Compound, Space group, Case, Theory, Remark, Formation energy [eV]
La6P5S, C2/m, "neutral missing lanthanum atom (v_La) (site 2 of 2), vs. pure elements, 36 atoms/cell", DFT (PBEsol), -, 5.9
InCaN, P4/nmm, "neutral missing nitrogen atom (v_N), vs. pure elements, 24 atoms/cell", r2SCAN meta-GGA, -, 0.5
In6P5Sb, P3m1, "neutral missing phosphorus atom (v_P) (site 5 of 5), vs. pure elements, 36 atoms/cell", DFT (PBEsol), -, 1.4
Ni2Pd2GeSi, P4mm, "neutral missing palladium atom (v_Pd) (next to 4 Ge, 4 Ni, 4 Pd and 1 Si), vs. pure elements, 24 atoms/cell", DFT (PBEsol), -, 1.8
Pb2PtCaO6, Cmmm, "neutral hydrogen interstitial defect (H_i), vs. pure elements, 30 atoms/cell", DFT (PBEsol), -, -0.6
GaIn2P2As, Cm, "neutral arsenic-on-indium antisite defect (As_In) (next to 1 As and 3 P), vs. pure elements, 36 atoms/cell", PET-OMat-S (machine-learned potential), -, 1.6
In5AlPSb5, P1, "neutral In vacancy (site 5 of 5), 36-atom cell, from the pure elements", SevenNet-l3i5 (machine-learned potential), -, 0.9
Cu2In2SiS6, Cc, "neutral Cu vacancy (site 2 of 2), 44-atom cell, from the pure elements", r²SCAN+rVV10, doubtful: it includes the strain energy of another functional's geometry, 0.9
Sn4Ge11Si, P3m1, "neutral Ge vacancy (site 1 of 11), 48-atom cell, from the pure elements", PET-MAD-S 1.6 (machine-learned potential), -, 2.9
Ni4ScMg3, P4/mmm, "neutral missing scandium atom (v_Sc), vs. pure elements, 32 atoms/cell", MS-B86bl, doubtful: it includes the strain energy of another functional's geometry, 3.2
NiZrSi, Pnma, "neutral nickel self-interstitial (Ni_i), vs. pure elements, 24 atoms/cell", r2SCAN meta-GGA, -, 2.3
Fe3AlN4, R3m, "neutral Fe vacancy (site 1 of 3), 32-atom cell, from the pure elements", SevenNet-0 (machine-learned potential), -, 1.4
Ni5Si, Pmmn, "neutral boron interstitial defect (B_i), 24-site supercell, μ_Ni at the Ni-rich limit", DFT (PBEsol), -, 0.4
Bi2Pb3S6, P-1, "neutral missing sulfur atom (v_S) (site 1 of 7), vs. pure elements, 44 atoms/cell", PET-OMAD-S (machine-learned potential), -, 2.0
VTi2WC4, R-3m, "neutral missing carbon atom (Va_C) (next to 3 Ti and 3 V), vs. pure elements, 32 atoms/cell", HSE06 hybrid DFT, doubtful: it includes the strain energy of another functional's geometry, 0.5
AlGa3NAs3, Pm, "neutral aluminum-on-gallium antisite defect (Al_Ga) (site 3 of 3), vs. pure elements, 32 atoms/cell", r2SCAN meta-GGA, -, -0.7
Ti3Nb2Al2C3, R-3m, "neutral Nb vacancy, 40-atom cell, from the pure elements", HSE06 hybrid DFT, doubtful: it includes the strain energy of another functional's geometry, 5.1
Nb5Ta3As3P5, Cm, "neutral hydrogen interstitial defect (H_i), vs. pure elements, 32 atoms/cell", HSE06 hybrid DFT, doubtful: it includes the strain energy of another functional's geometry, -0.1
PdAu3Cu2In3, P-62m, "neutral Cu vacancy, 27-atom cell, from the pure elements", HSE06 hybrid DFT, doubtful: it includes the strain energy of another functional's geometry, 0.0
SnGe5, P2_1, "neutral hydrogen interstitial defect (H_i), 24-site supercell, μ_Sn at the Sn-rich limit", TPSS, doubtful: it includes the strain energy of another functional's geometry, 0.8
Cu2ScSi2, I4/mmm, "neutral missing scandium atom (v_Sc), vs. pure elements, 25 atoms/cell", mBEEF, doubtful: it includes the strain energy of another functional's geometry, 3.7
GaCo8Mn4Si3, R-3m, "neutral missing cobalt atom (v_Co) (site 3 of 4), vs. pure elements, 48 atoms/cell", BEEF-vdW, doubtful: it includes the strain energy of another functional's geometry, 0.7
AlPtCoMn, F-43m, "neutral aluminum-on-manganese antisite defect (Al_Mn), vs. pure elements, 32 atoms/cell", r2SCAN meta-GGA, -, -0.5
Ir2Mg2Si, P4/mbm, "neutral missing silicon atom (v_Si), vs. pure elements, 40 atoms/cell", DFT (PBEsol), -, 2.6